First-principles data

HSE06 on r2SCAN geometries gives an O atom (bonded to 1 Ga and 3 Zn; 3.68 Å from the defect) at interstitial H (charge +1; as a hydroxyl; nearest metals Ga at 2.3 Å, In at 2.6 Å, Ga at 2.8 Å, Ga at 2.8 Å and Ga at 2.9 Å) in amorphous multicomponent oxide with In, Ga and Zn cations in a mole ratio of 1:2:1 (remark: such values missed their lab check; a learned potential made the glass) a ¹⁷O quadrupole coupling constant (C_Q) of 1.57 MHz.

HSE06 on r2SCAN geometries predicts that an O atom (bonded to 1 In, 1 Ga and 1 Zn; 2.85 Å from the defect) at an O vacancy with one H 2.6 Å away (charge -1; as H on metal; the missing O was bonded to 2 In and 1 Zn; the metals nearest to the vacant site are In at 1.5 Å, In at 1.9 Å, Zn at 3.3 Å, Zn at 3.4 Å and Zn at 3.5 Å) in a-InGaZnO4 at a low density of 5.53 g/cm³ (remark: such values missed their lab check; a learned potential made the glass; the structure isn't a minimum in HSE06; metals trap two of the electrons, and in HSE06 such forms are almost never as stable as charge +1) has a ¹⁷O quadrupole coupling constant (C_Q) of 5.25 MHz.

r²SCAN predicts that an O atom (bonded to 4 Zn; 3.47 Å from the defect) at an O vacancy (charge +2; the missing O was bonded to 4 Zn; nearest metals Zn at 1.8 Å, Zn at 1.9 Å, Zn at 2.0 Å, Zn at 2.1 Å and Zn at 3.0 Å) in amorphous ternary oxide containing indium and zinc in a mole ratio of 1 to 3 (remark: such values missed their lab check; a learned potential made the glass) has a ¹⁷O quadrupole coupling constant (C_Q) of 2.75 MHz and a η_Q of 0.31.

r²SCAN predicts that an O atom (bonded to 2 Ga and 1 Zn; 2.82 Å from the defect) at an O vacancy holding one H (charge +1; as H on metal; the missing O was bonded to 2 Ga and 1 Zn; nearest metals Ga at 1.8 Å, Zn at 2.2 Å, Ga at 2.9 Å, Zn at 3.1 Å and Zn at 3.2 Å) in amorphous In-Ga-Zn oxide (In:Ga:Zn = 1:1:2) (remark: such values missed their lab check; a learned potential made the glass; includes a lasting rearrangement of the glass) has a ¹⁷O quadrupole coupling constant (C_Q) of 5.57 MHz and a η_Q of 0.15.

HSE06 on r2SCAN geometries gives an O atom (bonded to 2 In and 2 Zn; 3.91 Å from the defect) at interstitial H (charge +1; as a hydroxyl; nearest metals Zn at 2.4 Å, In at 2.6 Å, In at 2.8 Å, In at 2.9 Å and In at 3.0 Å) in amorphous ternary oxide containing indium and zinc in a mole ratio of 2 to 1 (remark: such values missed their lab check; a learned potential made the glass; the structure isn't a minimum in HSE06) a ¹⁷O quadrupole coupling constant (C_Q) of 2.41 MHz.

HSE06 on r2SCAN geometries predicts that an O atom (bonded to 2 In and 2 Zn at 1.97 to 2.09 Å) in amorphous multicomponent oxide with In, Ga and Zn cations in a mole ratio of 5:1:3 (quenched, defect-free, sample ID 5) (remark: such values missed their lab check; a learned potential made the glass; the sign means little, as η is near 1) has a ¹⁷O quadrupole coupling constant (C_Q) of -2.54 MHz.

r²SCAN gives an O atom (bonded to 2 In and 1 Ga; 2.95 Å from the defect) at an O vacancy holding one H (charge -1; as H on metal; the missing O was bonded to 2 In, 1 Ga and 1 Zn; nearest metals In at 1.8 Å, In at 2.2 Å, Ga at 2.4 Å, Zn at 2.8 Å and Zn at 3.4 Å) in amorphous multicomponent oxide with In, Ga and Zn cations in a mole ratio of 2:1:3 (remark: such values missed their lab check; a learned potential made the glass; it may ionize in a larger cell; metals trap two of the electrons, and in HSE06 such forms are almost never as stable as charge +1; includes a lasting rearrangement of the glass; the sign means little, as η is near 1) a ¹⁷O quadrupole coupling constant (C_Q) of 4.74 MHz and a η_Q of 0.92.

HSE06 on r2SCAN geometries gives an O atom (bonded to 3 In; 3.70 Å from the defect) at an O vacancy (charge 0; the missing O was bonded to 2 In and 2 Zn; nearest metals In at 1.8 Å, Zn at 1.8 Å, Zn at 2.5 Å, In at 2.7 Å and Zn at 3.1 Å) in amorphous In-Zn oxide (In:Zn = 1:2) (remark: such values missed their lab check; a learned potential made the glass) a ¹⁷O quadrupole coupling constant (C_Q) of 3.92 MHz.

r²SCAN predicts that an O atom (of a hydroxyl; neighbours In at 2.17 Å (which has 6 O), In at 2.27 Å (5 O), Zn at 2.34 Å (5 O); H at 0.986 Å; 0.99 Å from the defect) at interstitial H (charge -1; as a hydroxyl; nearest metals Ga at 2.4 Å, In at 2.6 Å, In at 2.7 Å, In at 2.7 Å and In at 3.2 Å) in amorphous In-Ga-Zn oxide (In:Ga:Zn = 10:1:1) (remark: such values missed their lab check; a learned potential made the glass; metals trap two of the electrons, and in HSE06 such forms are almost never as stable as charge +1; includes a lasting rearrangement of the glass) has a ¹⁷O quadrupole coupling constant (C_Q) of -5.26 MHz and a η_Q of 0.14.

r²SCAN gives an O atom (bonded to 3 In at 2.06 to 2.09 Å) in amorphous In2O3 (quenched, defect-free, sample ID 6) (remark: such values missed their lab check; a learned potential made the glass) a ¹⁷O quadrupole coupling constant (C_Q) of 5.62 MHz and a η_Q of 0.38.

r²SCAN gives an O atom (bonded to 1 Ga and 2 Zn; 2.94 Å from the defect) at an O vacancy (charge +2; the missing O was bonded to 1 In, 1 Ga and 2 Zn; nearest metals Ga at 2.0 Å, Zn at 2.1 Å, Zn at 2.5 Å, In at 2.7 Å and Ga at 3.5 Å) in amorphous multicomponent oxide with In, Ga and Zn cations in a mole ratio of 1:3:2 (remark: such values missed their lab check; a learned potential made the glass; includes a lasting rearrangement of the glass) a ¹⁷O quadrupole coupling constant (C_Q) of 4.29 MHz and a η_Q of 0.87.

HSE06 on r2SCAN geometries gives an O atom (bonded to 1 In and 3 Zn at 1.93 to 2.37 Å) in amorphous multicomponent oxide with In, Ga and Zn cations in a mole ratio of 5:1:6 (quenched, defect-free, sample ID 7) (remark: such values missed their lab check; a learned potential made the glass) a ¹⁷O quadrupole coupling constant (C_Q) of 3.24 MHz.

HSE06 on r2SCAN geometries gives an O atom (bonded to 2 Ga and 1 Zn; 2.94 Å from the defect) at an O vacancy holding two H (charge +2; as one H on metal and a hydroxyl; the missing O was bonded to 3 Ga; nearest metals Ga at 1.9 Å, Ga at 2.0 Å, Ga at 2.1 Å, Zn at 3.0 Å and Ga at 3.1 Å) in amorphous ternary oxide containing gallium and zinc in a mole ratio of 5 to 1 (remark: such values missed their lab check; a learned potential made the glass) a ¹⁷O quadrupole coupling constant (C_Q) of 6.11 MHz.

r²SCAN gives an O atom (bonded to 1 In and 3 Zn; 3.47 Å from the defect) at an O vacancy (charge 0; the missing O was bonded to 3 Zn; nearest metals Zn at 1.6 Å, Zn at 1.7 Å, Zn at 2.1 Å, Zn at 3.0 Å and Zn at 3.0 Å) in amorphous In-Ga-Zn oxide (In:Ga:Zn = 1:1:4) (remark: such values missed their lab check; a learned potential made the glass) a ¹⁷O quadrupole coupling constant (C_Q) of 2.29 MHz and a η_Q of 0.75.

HSE06 on r2SCAN geometries gives an O atom (bonded to 2 Ga and 1 Zn at 1.84 to 1.97 Å) (the higher in coupling of 2 such) in amorphous ternary oxide containing gallium and zinc in a mole ratio of 2 to 1 (quenched, defect-free, sample ID 6) (remark: such values missed their lab check; a learned potential made the glass) a ¹⁷O quadrupole coupling constant (C_Q) of 5.44 MHz.

LAK on r2SCAN geometries predicts that an O atom (bonded to 2 In and 1 Ga; 2.57 Å from the defect) at interstitial H (charge -1; as H on metal; nearest metals In at 1.9 Å, In at 2.0 Å, Zn at 2.7 Å, Ga at 2.9 Å and In at 3.4 Å) in amorphous multicomponent oxide with In, Ga and Zn cations in a mole ratio of 3:1:1 (remark: such values missed their lab check; a learned potential made the glass; usually not the lowest form at this charge; the sign means little, as η is near 1) has a ¹⁷O quadrupole coupling constant (C_Q) of -4.97 MHz.

r²SCAN predicts that an O atom (bonded to 1 In and 2 Ga; 2.60 Å from the defect) at an O vacancy with one H 2.1 Å away (charge -1; as H on metal; the missing O was bonded to 1 In and 2 Ga; the metals nearest to the vacant site are Ga at 1.6 Å, Ga at 1.6 Å, In at 2.3 Å, Ga at 3.5 Å and Ga at 3.8 Å) in amorphous In-Ga-Zn oxide (In:Ga:Zn = 2:3:1) (remark: such values missed their lab check; a learned potential made the glass; metals trap two of the electrons, and in HSE06 such forms are almost never as stable as charge +1) has a ¹⁷O quadrupole coupling constant (C_Q) of 4.64 MHz and a η_Q of 0.34.

r²SCAN gives an O atom (bonded to 3 In and 1 Ga; to 1 In and 2 Ga without the defect; 3.60 Å from the defect) at interstitial H (charge -1; as a hydroxyl; nearest metals Ga at 2.5 Å, In at 2.5 Å, In at 2.7 Å, In at 2.7 Å and In at 2.8 Å) in amorphous In-Ga oxide (In:Ga = 1:1) (remark: such values missed their lab check; a learned potential made the glass; it may ionize in a larger cell; metals trap two of the electrons, and in HSE06 such forms are almost never as stable as charge +1; includes a lasting rearrangement of the glass) a ¹⁷O quadrupole coupling constant (C_Q) of -2.81 MHz and a η_Q of 0.36.

HSE06 on r2SCAN geometries predicts that an O atom (bonded to 3 In; 3.99 Å from the defect) at an O vacancy holding two H (charge +2; as one H on metal and a hydroxyl; the missing O was bonded to 1 In and 2 Ga; nearest metals Ga at 2.0 Å, Ga at 2.1 Å, In at 2.4 Å, In at 3.0 Å and Ga at 3.7 Å) in amorphous ternary oxide containing indium and gallium in a mole ratio of 2 to 1 (remark: such values missed their lab check; a learned potential made the glass) has a ¹⁷O quadrupole coupling constant (C_Q) of 4.54 MHz.

HSE06 on r2SCAN geometries gives an O atom (bonded to 3 Ga; 3.79 Å from the defect) at interstitial H (charge +1; as a hydroxyl; nearest metals Ga at 2.4 Å, Ga at 2.5 Å, Ga at 2.7 Å, Ga at 2.7 Å and In at 3.5 Å) in amorphous ternary oxide containing indium and gallium in a mole ratio of 1 to 5 (remark: such values missed their lab check; a learned potential made the glass; includes a lasting rearrangement of the glass) a ¹⁷O quadrupole coupling constant (C_Q) of 5.79 MHz.

HSE06 on r2SCAN geometries predicts that an O atom (bonded to 2 In and 1 Zn; 3.85 Å from the defect) at an O vacancy (charge +2; the missing O was bonded to 1 In and 2 Zn; nearest metals Zn at 2.0 Å, Zn at 2.1 Å, In at 2.2 Å, Zn at 3.4 Å and Zn at 3.6 Å) in amorphous In-Zn oxide (In:Zn = 1:1) (remark: such values missed their lab check; a learned potential made the glass) has a ¹⁷O quadrupole coupling constant (C_Q) of 3.40 MHz.

HSE06 on r2SCAN geometries predicts that an O atom (bonded to 4 In; 2.83 Å from the defect) at interstitial H (charge -1; as H on metal; nearest metals In at 1.9 Å, In at 2.0 Å, In at 2.9 Å, In at 3.1 Å and In at 3.3 Å) in amorphous ternary oxide containing indium and zinc in a mole ratio of 5 to 1 (remark: such values missed their lab check; a learned potential made the glass; usually not the lowest form at this charge; includes a lasting rearrangement of the glass) has a ¹⁷O quadrupole coupling constant (C_Q) of -2.30 MHz.

LAK on r2SCAN geometries gives an O atom (bonded to 2 In and 2 Ga; 2.62 Å from the defect) at an O vacancy holding one H (charge -1; as H on metal; the missing O was bonded to 2 In, 1 Ga and 1 Zn; nearest metals Ga at 1.9 Å, Zn at 2.1 Å, In at 2.2 Å, In at 2.4 Å and In at 3.6 Å) in amorphous multicomponent oxide with In, Ga and Zn cations in a mole ratio of 3:2:1 (remark: such values missed their lab check; a learned potential made the glass; it may ionize in a larger cell; metals trap two of the electrons, and in HSE06 such forms are almost never as stable as charge +1) a ¹⁷O quadrupole coupling constant (C_Q) of -1.92 MHz.

HSE06 on r2SCAN geometries predicts that an O atom (bonded to 3 Ga; 3.35 Å from the defect) at an O vacancy holding one H (charge +1; as H on metal; the missing O was bonded to 2 Ga and 1 Zn; nearest metals Ga at 1.8 Å, Ga at 2.7 Å, Zn at 3.0 Å, Zn at 3.5 Å and Ga at 3.6 Å) in amorphous ternary oxide containing gallium and zinc in a mole ratio of 1 to 1 (remark: such values missed their lab check; a learned potential made the glass) has a ¹⁷O quadrupole coupling constant (C_Q) of 5.98 MHz.

HSE06 on r2SCAN geometries predicts that an O atom (bonded to 1 Ga and 3 Zn; 2.49 Å from the defect) at interstitial H (charge -1; as H on metal; nearest metals Zn at 1.6 Å, Zn at 1.7 Å, Zn at 2.7 Å, Zn at 2.9 Å and Zn at 3.0 Å) in amorphous ternary oxide containing gallium and zinc in a mole ratio of 1 to 5 (remark: such values missed their lab check; a learned potential made the glass; usually not the lowest form at this charge; includes a lasting rearrangement of the glass) has a ¹⁷O quadrupole coupling constant (C_Q) of -2.99 MHz.

r²SCAN predicts that an O atom (bonded to 2 Ga and 1 Zn at 1.86 to 1.91 Å) in amorphous In-Ga-Zn oxide (In:Ga:Zn = 1:4:1) (defect-free, quenched sample 7) (remark: such values missed their lab check; a learned potential made the glass) has a ¹⁷O quadrupole coupling constant (C_Q) of 5.77 MHz and a η_Q of 0.48.

HSE06 on r2SCAN geometries predicts that an O atom (bonded to 3 In and 1 Ga at 1.96 to 2.27 Å) in amorphous In-Ga-Zn oxide (In:Ga:Zn = 4:1:1) (defect-free, quenched sample 5) (remark: such values missed their lab check; a learned potential made the glass) has a ¹⁷O quadrupole coupling constant (C_Q) of -2.15 MHz.

r²SCAN gives an O atom (bonded to 2 In and 2 Zn; 3.78 Å from the defect) at an O vacancy with one H 2.1 Å away (charge -1; as H on metal; the missing O was bonded to 3 In; the metals nearest to the vacant site are In at 1.8 Å, In at 2.1 Å, In at 2.5 Å, In at 3.7 Å and In at 3.7 Å) in amorphous multicomponent oxide with In, Ga and Zn cations in a mole ratio of 3:1:2 (remark: such values missed their lab check; a learned potential made the glass; the structure isn't a minimum in HSE06; it may ionize in a larger cell; metals trap two of the electrons, and in HSE06 such forms are almost never as stable as charge +1) a ¹⁷O quadrupole coupling constant (C_Q) of 2.36 MHz and a η_Q of 0.40.

LAK on r2SCAN geometries predicts that an O atom (bonded to 2 In and 2 Zn; 3.74 Å from the defect) at interstitial H (charge -1; as H on metal; nearest metals Zn at 1.7 Å, In at 1.9 Å, Zn at 2.7 Å, Zn at 2.8 Å and Zn at 3.0 Å) in amorphous In-Zn oxide (In:Zn = 1:5) (remark: such values missed their lab check; a learned potential made the glass; usually not the lowest form at this charge; includes a lasting rearrangement of the glass) has a ¹⁷O quadrupole coupling constant (C_Q) of -2.66 MHz.

r²SCAN gives an O atom (bonded to 3 In and 1 Zn; 2.87 Å from the defect) at an O vacancy (charge 0; the missing O was bonded to 2 Ga and 1 Zn; nearest metals Ga at 1.3 Å, Zn at 1.9 Å, Ga at 2.7 Å, Zn at 2.8 Å and In at 3.4 Å) in amorphous multicomponent oxide with In, Ga and Zn cations in a mole ratio of 2:1:2 (remark: such values missed their lab check; a learned potential made the glass; includes a lasting rearrangement of the glass; the sign means little, as η is near 1) a ¹⁷O quadrupole coupling constant (C_Q) of 1.97 MHz and a η_Q of 0.92.

LAK on r2SCAN geometries gives an O atom (bonded to 1 In and 2 Ga; 3.14 Å from the defect) at an O vacancy holding two H (charge 0; as two H on metals; the missing O was bonded to 2 In and 1 Ga; nearest metals Ga at 1.9 Å, Ga at 2.7 Å, In at 2.9 Å, Ga at 3.2 Å and In at 3.3 Å) in amorphous In-Ga oxide (In:Ga = 1:2) (remark: such values missed their lab check; a learned potential made the glass; the sign means little, as η is near 1) a ¹⁷O quadrupole coupling constant (C_Q) of 3.48 MHz.

HSE06 on r2SCAN geometries predicts that an O atom (bonded to 3 Ga at 1.84 to 1.89 Å) (the highest in coupling of 4 such) in amorphous Ga2O3 (defect-free, quenched sample 5) (remark: such values missed their lab check; a learned potential made the glass) has a ¹⁷O quadrupole coupling constant (C_Q) of 6.24 MHz.